Calculations on the removal of one surface atom as SiI4(g) on silicon (110), monolayer hydrogen-terminated (one H per top Si atom), after 9.6 H per nm² are replaced by iodine (A = 1.25 nm² per surface cell) with RPBE//r²SCAN+rVV10 (remark: not checked against measurements; a rebuilt layer, which a real surface needn't reach; an upper bound) yield a removal energy (at the easiest site found, with any ligands taken from the surface) of -0.16 eV.
With PBEsol on HSE06 geometries, we obtain for Zn on Al's site in wurtzite AlN [P63mc] (charge 0, spin 1/2, about C3v symmetry, nucleus: Al with 4 N at 1.89 to 1.90 Å, 2.89 Å from the atom with the most spin) a quadrupole coupling eQVzz/h of ²⁷Al of 1.53 MHz and a net spin on the atom (in its Voronoi cell) of -0.001 electrons.
Calculations on a vacancy of S next to a vacancy of Zn in zinc-blende ZnS [F-43m] (in its lowest form at each charge) with r2SCAN (remark: not checked against measurements) yield a lowest principal value of the elastic dipole (positive if it expands the crystal) (charge 0) of 0.1 eV, a middle principal value of the elastic dipole (positive if it expands the crystal) (charge 0) of 2.5 eV and a highest principal value of the elastic dipole (positive if it expands the crystal) (charge 0) of 2.5 eV.
With transition-state theory on RPBE//r²SCAN+rVV10, we obtain for the etch step (*O)2SiF2 + HF(g) + NH3(g) → (*O)SiF3 + *OH + NH3(g) (HF breaking the Si-O back bond, with NH3 as the proton's relay; once the site has reacted with 1 HF) on hydroxylated α-cristobalite SiO2(101) with 4.9 single silanols per nm² (A = 1.63 nm² per surface cell) (remark: r2SCAN+rVV10 missed its lab check on barriers; a higher saddle may lie on the way; the products lie above the transition state) a log10 of the rate constant of crossing the barrier in s⁻¹ (from the adsorbed state, 25 °C) of 3.8, a log10 of the rate constant of crossing the barrier in s⁻¹ (from the adsorbed state, 250 °C) of 7.8 and a log10 of the rate constant of crossing the barrier in s⁻¹ (from the adsorbed state, 600 °C) of 10.0.
Calculations on H_i near the SiO2/4H-SiC(1-100) interface (1.8 Å inside a-SiO2 from interface 2, coordinated by 1 O (q = +1) or 1 C (q = -1)) with r2SCAN (remark: one site in one model; the H stays a proton, with its electrons on the stack's own atoms; not converged with the cell's size; its depth differs with its charge; the same calculation in HSE06 missed its lab check) yield a transition level above valence band of 4H-SiC (0/-1) of 0.55 eV.
Calculations on a surface Co atom (bonded to H and 9 Co; level with the adsorbate-free surface's top heavy atom; one of 2 alike) beside the adsorbed product of the step AlHMe2 → AlMe2* + H* on clean Co(0001) surface (areal coverage of 1.19 per square nanometer) with r²SCAN ΔSCF on r²SCAN+rVV10 geometries (remark: its lab check passed, but had no case like this; its calibration, in a metal, may not carry over; the product may have lower forms; about the mean of a spin-split line) yield a core-level Co 2p3/2 binding energy (from the Fermi level, calibrated to one measured line) of 778.37 eV.
Calculations on the reaction Hf(OCH3)3* + F* → Hf vacancy + HfF(OCH3)3(g) at a top Hf atom (originally bonded to 6 F) on amorphous HfF4 (A = 1.39 nm² per surface cell) with HSE06-D3(BJ)//r²SCAN+rVV10 (remark: not checked against measurements; one site of one small amorphous model) yield a desorption energy of the etch product of 3.62 eV.
Calculations on Co on Ti's site in rutile TiO2 [P42/mnm] (charge -1, spin 2, about D2h symmetry, nucleus: Ti with 6 O at 1.94 to 1.99 Å, 3.55 Å from the atom with the most spin, mean of 4 alike) with r²SCAN on HSE06 geometries (remark: the ground state is unsure) yield a net spin on the atom (in its Voronoi cell) of 0.012 electrons.
Calculations on the reaction of Ir(CH3O)F5 with CH3OH to form Ir(CH3O)2F4 and HF in the gas phase with r²SCAN-D4//ωB97X-D3(BJ) (remark: the same calculation in ωB97M-V missed its lab check on transition metals' reaction enthalpies; strong spin-orbit coupling is left out) yield a reaction enthalpy at 298 K of -48.6 kJ/mol.
Calculations on a Zn atom (bonded to 5 O; to 4 O without the defect; 2.65 Å from the defect) at an O vacancy holding one H (charge +1; as H on metal; the missing O was bonded to 2 In and 1 Zn; nearest metals Zn at 1.9 Å, In at 2.2 Å, In at 2.6 Å, Zn at 2.7 Å and In at 3.3 Å) in a-InZnO (In:Zn = 5:1) with r2SCAN (remark: not checked against measurements; a learned potential made the glass; includes a lasting rearrangement of the glass; without the cell's charged background, about 0.2 eV higher per unit of positive charge; with the core hole its sign may differ) yield an initial-state Zn 1s binding-energy shift (relative to its element's mean in the defect-free film) of -0.12 eV and an initial-state Zn 1s binding-energy shift (relative to the same atom without the defect) of -0.01 eV.
Calculations on BP (F-43m) with 6.25% of the B atoms replaced by Sn (2.7×10²¹ cm⁻³) (periodic charge-neutral doping, pristine r2SCAN lattice constants, SOC not included) with r2SCAN (remark: the same calculation in HSE06 missed its lab check) yield an optical effective mass (undoped host with as many electrons in rigid bands) of 0.443 m_e and a unscreened plasma energy (undoped host with as many electrons in rigid bands) of 2.89 eV.
With DD-r²SCAN, we obtain for a substitutional manganese impurity at the titanium site in tetragonal strontium titanium oxide [No. 140] (total magnetic moment 3 μB for q = 0 and 4 μB for q = -1) (remark: depends on the cell's size; may include a distortion of the host itself) a transition level above valence band (0/-1) of 2.35 eV and a transition level below conduction band (0/-1) of 1.40 eV.
Calculations on the oxygen vacancy with an added hydrogen atom near the interface of monoclinic HfO2(001) deposited on amorphous SiO2 (0.6 angstroms inside the SiO2 (amorphous) from interface 1) with HISS (remark: one site in one model; the passivant doesn't stay bonded at the defect; a nearby site is lower; a lower state of another sort isn't counted; includes a wider rearrangement of the stack; not checked against measurements) yield a passivation reaction energy (negative if exothermic) exchanging atoms with H2 molecules (Fermi level at mid-gap of monoclinic HfO2) of 0.32 eV.
Calculations on one additional Ag atom in an amorphous borosilicate network with four B atoms per 15 Si atoms (-1 charge state, Fermi level at the middle of the gap, averaged over supercells using the most stable site in each) with r2SCAN (remark: not checked against measurements; the glass is a bond-switching model) yield a solution energy (against bulk Ag) of 4.41 eV and a solution energy (against a free Ag atom) of 1.53 eV.
Calculations on a Ga atom (bonded to 5 O; 3.97 Å from the defect) at an O vacancy (charge +2; the missing O was bonded to 2 In and 1 Ga; nearest metals Ga at 2.4 Å, In at 2.4 Å, In at 2.4 Å, Zn at 3.0 Å and In at 3.6 Å) in amorphous In-Ga-Zn-O (In:Ga:Zn = 1:2:1) with HSE06 on r²SCAN geometries (remark: such values missed their lab check; a learned potential made the glass) yield a quadrupole coupling C_Q of ⁷¹Ga of -20.3 MHz.
With HSE06 ΔSCF on r²SCAN+rVV10 geometries, we obtain for a C atom (bonded to 2 H, C and S) of intact adsorbed EtSH on clean hexagonal La2O3(0001) (areal coverage of 0.83 per square nanometer) (remark: not checked against measurements; at best metastable, as a reacted form is lower; a little less sure, as it converged slowly) a core-level C 1s binding-energy shift (relative to C bonded to 2 H, C and S in gaseous EtSH) of -0.84 eV.
Calculations on an O atom (bonded to 2 Ga and 2 Zn; 3.40 Å from the defect) at an O vacancy (charge +2; the missing O was bonded to 2 In and 2 Zn; nearest metals In at 1.8 Å, Zn at 2.0 Å, Zn at 2.3 Å, In at 3.0 Å and Ga at 3.3 Å) in amorphous In-Ga-Zn oxide (In:Ga:Zn = 2:3:1) with r2SCAN (remark: such values missed their lab check; a learned potential made the glass) yield a quadrupole coupling C_Q of ¹⁷O of 2.95 MHz and a field-gradient asymmetry η of 0.29.
Calculations on atomic Cl on Al–Co-terminated CoAl(110) in the presence of 7.7 preadsorbed Cl per nm² (lateral cell area: 0.91 nm²) with rev-vdW-DF2 yield a shortest bond from adsorbate Cl to surface Co of 2.32 Å and a shortest bond from adsorbate Cl to surface Al of 2.51 Å.
With r2SCAN, we obtain for a periodically ordered alloy containing 1 Ti_W per 16 W lattice sites in wolfram [No. 229] (W15Ti (Pm-3m), neutral cell, [100] uniaxial tension with lateral and shear stresses relaxed) a strain energy (at 1% tensile strain) of 2.1 meV/atom, a strain energy (at 2.5% tensile strain) of 12.7 meV/atom, a strain energy (at 5% tensile strain) of 47.4 meV/atom, a strain energy (at 7.5% tensile strain) of 98.4 meV/atom, a strain energy (at 10% tensile strain) of 160.6 meV/atom and a strain energy (at 12.5% tensile strain) of 230.5 meV/atom.
With harmonic transition-state theory on RPBE//rev-vdW-DF2, we obtain for the reaction MoO2I2* → MoOI2* + O* on Mo(110) precovered with 10.7 CO per nm² (1.12 nm² cell) (remark: the layer rearranges into a higher form than its reference, and a lower one may exist; the saddle has no imaginary mode on a rigid slab; may be too fast, as any rise to the separated fragments isn't counted; the reactant is unbound in this method, so this means little) a log10 of the forward rate constant in s⁻¹ (200 °C) of 4.9, a log10 of the forward rate constant in s⁻¹ (300 °C) of 6.2 and a log10 of the forward rate constant in s⁻¹ (400 °C) of 7.1.
With PBEsol ΔSCF on r²SCAN+rVV10 geometries, we obtain for a C atom (bonded to 3 H and C) of intact adsorbed acetic acid on hydroxylated α-Al2O3(1-102), with 4.1 terminal OH and 4.1 bridging OH per nm² (coverage 0.82 per nm²) (remark: a bond of the surface opens) a core-level C 1s binding energy (from the vacuum level of the adsorbate-free surface, calibrated to one measured line) of 289.96 eV.
Calculations on an ordered monolayer of the alcohol C10H5F17O (R-OH → RO* + H*, R = 1H,1H,2H,2H-perfluorodecyl, H* on a surface anion) on clean (100) facet of MgO (3.25 × 10¹⁴ molecules/cm², 2 per cell) with rev-vdW-DF2 (remark: this kind of calculation missed its lab check; such changes were mostly too negative; protons moved, so the layer isn't quite the equation's product) yield a change in work function on coating (the step in the vacuum level, with no band bending) of 0.97 eV.
Calculations on H_i in the interfacial region of GeO2 on Ge(111) (2.9 Å inside the Ge at interface 1, bonds to 1 Ge in the +1 charge state and to 1 Ge in the -1 charge state, Fermi level at Ge VBM, against molecular H2) with HSE06 (remark: one site in one model; its depth differs with its charge; not checked against measurements) yield a formation energy (charge +1) of 0.86 eV.
Calculations on the gas-phase silylation reaction RuCl4 + SiH2Cl2 → Ru(SiHCl2)Cl3 + HCl with ωB97X-D3(BJ) (remark: a ground state's spin is unsure) yield a Ru-Cl distance (reacting bond in the first reactant) of 2.16 Å, a Ru-Cl Mayer bond order (reacting bond in the first reactant) of 1.10 and a Hirshfeld charge on the Ru in the first reactant of 0.51 e.
Calculations on a free-standing 1.16 nm thick (0001) film of Ti [P63/mmc] (5 atomic layers, 300 K, current along [1-100]) with PBEsol on rescaled r²SCAN geometries (remark: not checked against measurements; functionals differ widely on its moments) yield a ballistic conductance per width (Fermi level shifted by -0.2 eV) of 14.7 G₀/nm, a ballistic conductance per width (Fermi level shifted by -0.1 eV) of 14.0 G₀/nm, a ballistic conductance per width (Fermi level shifted by +0.1 eV) of 15.6 G₀/nm and a ballistic conductance per width (Fermi level shifted by +0.2 eV) of 15.6 G₀/nm.
Calculations on AlCl3I* → AlCl3* + I* on Al/Cu-terminated θ-CuAl2(101) with harmonic transition-state theory on optB88-vdW//rev-vdW-DF2 (remark: the same calculation in rev-vdW-DF2 missed its lab check on barriers) yield a log10 of the forward rate constant in s⁻¹ (200 °C) of 12.2, a log10 of the forward rate constant in s⁻¹ (300 °C) of 12.2, a log10 of the forward rate constant in s⁻¹ (400 °C) of 12.3 and a log10 of the backward rate constant in s⁻¹ (300 °C, per site at unit coverages) of 6.3.
Calculations on Ir-substituted Al3Ti(110) (Al-terminated, one Al → Ir, site depth 1.1 Å) with rev-vdW-DF2 yield a height of Ir above the clean surface's top atoms of -1.27 Å, a displacement of Ir from the lattice site of 0.17 Å, a distance from Ir to the nearest Al of 2.70 Å, a distance from Ir to the nearest Ti of 2.72 Å, a Bader charge of Ir of -2.75 e and a largest displacement of a host atom of 0.15 Å.
With r²SCAN+rVV10, we obtain for antipolar orthorhombic (Pbca) Hf0.5Zr0.5O2 (clamped to the polar phase's (101) plane at +1% biaxial strain, in its own lowest orientation, one quasi-random Hf16Zr16O64 cell) (remark: not checked against measurements) a shortest edge of the pseudocubic cell of 5.035 Å, a middle edge of the pseudocubic cell of 5.090 Å and a longest edge of the pseudocubic cell of 5.262 Å.
With DD-PBE0 on HSE06 geometries, we obtain for a substitutional beryllium impurity at the gallium site next to a substitutional indium impurity at the gallium site in monoclinic gallia (charge 0, spin 1/2, on the Ga site with 4 O at a mean 1.84 Å and the Ga site with 6 O at a mean 2.00 Å, about C1 symmetry, nucleus: O with 1 Be at 1.61 Å and 2 Ga at 1.83 to 1.94 Å, 2.55 Å from the atom with the most spin) an isotropic ¹⁷O hyperfine coupling a of -7.90 MHz, an axial ¹⁷O hyperfine coupling b (A∥ = a + 2b) of -8.56 MHz, a quadrupole coupling eQVzz/h of ¹⁷O of 5.30 MHz and a net spin on the atom (in its Voronoi cell) of 0.047 electrons.
Calculations on a substitutional tungsten impurity at the hafnium site next to the hydrogen interstitial in hafnium zirconate [No. 7] (polar orthorhombic phase, Hf and Zr in alternate (001) planes, charge -2, spin 1/2, about C1 symmetry, nucleus: W with 1 H at 1.71 Å, 6 O at 2.06 to 2.29 Å and 1 Zr at 2.91 Å, part of the defect and with the most spin) with DD-PBE0 on HSE06 geometries (remark: transition-metal guests' couplings missed their lab check; much of the isotropic part may be the PAW potential's error; the PAW potential made test molecules' isotropic parts too large; the orbital term is left out, and may be large; the isotropic part lacks core polarization) yield an isotropic ¹⁸³W hyperfine coupling a of -152 MHz.
Calculations on an In atom (bonded to 6 O; 3.88 Å from the defect) at an O vacancy holding one H (charge +1; as H on metal; the missing O was bonded to 1 In and 2 Ga; nearest metals Ga at 1.9 Å, In at 2.2 Å, Ga at 2.4 Å, Ga at 2.9 Å and Ga at 3.5 Å) in a-InGaO (In:Ga = 1:1) with r2SCAN (remark: such values missed their lab check, which had only other elements; a learned potential made the glass) yield a quadrupole coupling C_Q of ¹¹⁵In of 233 MHz and a field-gradient asymmetry η of 0.13.
With PBE0-D3(BJ)//ωB97X-D3(BJ), we obtain for the gas-phase addition Mo((CH3)3CN)2Cl2 + H2O → Mo((CH3)3CNH)((CH3)3CN)(OH)Cl2 (remark: not checked against measurements) a reaction enthalpy at 298 K of -40.7 kJ/mol.